Bi4S4ICl3 (space group P3m1); SOGGA (remark: doubtful); orientationally averaged effective hole mass (harmonic average) 1.164 m_e